Simulation summary

| crystal | symmetry | system | theory | remark | result |
|---|---|---|---|---|---|
| the reaction Ir(C2H4)2(acac)(g) → Ir(s) + 17/4 C(s) + CO2(g) + 15/4 CH4(g) | - | acac: acetylacetonate | rev-vdW-DF2 | this method missed its lab check, putting depositions too far uphill | ΔE_elec of reaction -4.35 eV; reaction free energy at 200 °C with each gas at 1 bar -6.82 eV; reaction free energy at 300 °C with each gas at 1 bar -7.28 eV; reaction free energy at 400 °C with each gas at 1 bar -7.73 eV |
| amorphous InGaZnO4 | - | In atom (bonded to 6 O; 3.08 Å from the defect) at interstitial H (charge +1; as a hydroxyl; nearest metals Ga at 2.4 Å, Zn at 2.5 Å, Zn at 2.7 Å, Zn at 2.8 Å and Ga at 2.9 Å) | LAK on r2SCAN geometries | such values missed their lab check, which had only other elements; a learned potential made the glass; includes a lasting rearrangement of the glass | ¹¹⁵In quadrupolar coupling constant C_Q -76 MHz |
| gas-phase dissociative ionization e⁻ + InMe(O2CH) → InMe + O2CH⁺ (rearranged) + 2 e⁻ | - | - | ωB97M-V//ωB97X-D3(BJ) | not checked against measurements | minimum energy thermochemically required for the reaction at 0 K 10.48 eV |
| methylated amorphous SiO₂ as a model for SiOCH, with 2.8 Si–CH₃ nm⁻² and 1.4 OH nm⁻² | - | RuO4 adsorbed on a full inhibitor layer of pivalic acid (bound by tBuCOOH + OH* → C5H9O2* + H2O; 0.7 per nm²), surface cell area 1.45 nm² | ωB97M-V//r2SCAN+rVV10 | not checked against measurements; one patch of a glass that a learned potential made; the slab may have a lower form | adsorption energy of the intact molecule, negative when bound -0.60 eV |
| second activated complex formed as F⁻ breaks the In–N bond of In(OH)F(H₂O)-NHIn(OH)₂(H₂O) (a cluster mimicking InN) in aqueous solution | - | 3 further explicit waters, etchant at 1 mol/L, a path on which the metal first binds the new group; at this point: In-N breaks | ωB97M-V/SMD//B3LYP-D4 | - | Wiberg bond index (WBI) for the In-N bond to the departing group 0.11; charge of the central In in Knizia's intrinsic atomic orbital scheme 1.61 e; IAO-derived partial atomic charge on the N being displaced -1.04 e |
| bimolecular gas-phase exchange MoO₂I₂ + SiH₂Cl₂ → MoO₂ClI + SiH₂ClI | - | - | transition-state theory with Eckart tunneling on ωB97M-V//ωB97X-D3(BJ) | not checked against measurements | log10 of the reaction efficiency k/k_coll at 100 °C in the high-pressure limit -20.7; log10 of the reaction efficiency k/k_coll at 200 °C in the high-pressure limit -17.5; log10 of the reaction efficiency k/k_coll at 300 °C in the high-pressure limit -15.4; log10 of the reaction efficiency k/k_coll at 400 °C in the high-pressure limit -14.0 |
| gaseous Ni(MeCp)H | - | name: hydrido(methylcyclopentadienyl)nickel | r2SCAN-D4//ωB97X-D3(BJ) | the singlet is spin-contaminated, so the true gap is probably about twice this | E(singlet) − E(triplet) 0.31 eV |
| BaPd2P2 | P4/mmm | r2SCAN structure | HSE06 hybrid DFT | - | ballistic-limit conductance per cross-sectional area, current crossing the (001) plane 0.246 ×10¹⁵ S/m²; ballistic-limit conductance per cross-sectional area, current crossing the (100) plane 0.332 ×10¹⁵ S/m²; ballistic-limit conductance per cross-sectional area, current crossing the (110) plane 0.405 ×10¹⁵ S/m²; ballistic-limit conductance per cross-sectional area, current crossing the (101) plane 0.333 ×10¹⁵ S/m²; ballistic-limit conductance per cross-sectional area, current crossing the (111) plane 0.379 ×10¹⁵ S/m² |
| single Cu adatom on Cu(110) at −1.5% biaxial strain | - | - | transition-state theory on RPBE with r2SCAN+rVV10's prefactor | not checked against measurements; the prefactor is assumed, and may be tenfold off | single-path rate of place exchange between adatom and surface atom at 25 °C 5.5e+07 s⁻¹; single-path rate of place exchange between adatom and surface atom at 100 °C 4.8e+08 s⁻¹; single-path rate of place exchange between adatom and surface atom at 250 °C 5.6e+09 s⁻¹; single-path rate of place exchange between adatom and surface atom at 400 °C 2.2e+10 s⁻¹ |
| ZnTe | - | zinc-site zirconium | DD-RSH-CAM | - | most positive stable charge state 2 e; minimum stable charge q_min -1 e |
| La-substituted wurtzite GaN (33.3% cation-site substitution) | - | (0001) growth plane, +3% biaxial strain, one quasi-random Ga₃₂La₁₆N₄₈ simulation cell, free of domain walls | r2SCAN+rVV10 | not checked against measurements | piezoelectric coefficient e33 1.18 C/m²; piezoelectric coefficient e31 -0.71 C/m²; piezoelectric coefficient e15 -0.53 C/m²; e31,f -1.25 C/m² |
| vacant O site in amorphous In–Ga oxide (In:Ga = 2:1) | - | averaged over samples, Fermi level at E_C, chemical potential from ½O₂ | r2SCAN meta-GGA | a learned potential made the glass; not checked against measurements | E_f + E_m (lowest formation energy, long-range migration barrier), q = +2 2.58 eV |